fourth intermediate in the aqueous cleavage of the Ta-O bond of TaO(OH)2-OTaO(OH)2 (a cluster model of Ta2O5) by HF2⁻, 3 further explicit waters, etchant at 1 mol/L, a path on which the metal first binds the new group; at this point: with the bond whole and a new group other than water on the metal / B3LYP-D4/C-PCM / d(Ta–O) for the bond to the leaving group: 2.140 angstrom
Pca2₁ HfO₂ with 6.25% Gd on cation sites, compensated by vacancies on 1.56% of O sites, (111) layer under equibiaxial strain of -1%, one Hf₃₀Gd₂O₆₃ special quasi-random cell, domain-wall-free polarization reversal through the tetragonal phase / r2SCAN+rVV10 (remark: not checked against measurements) / activation barrier for ferroelectric switching: 71.3 meV per formula unit / E_reversed − E_initial (dopants fixed in place): 26.5 meV per formula unit / spontaneous polarization P_s (half the switched charge along c): 50.9 μC/cm² / spontaneous polarisation normal to the film surface, P_s,⊥: 30.0 μC/cm²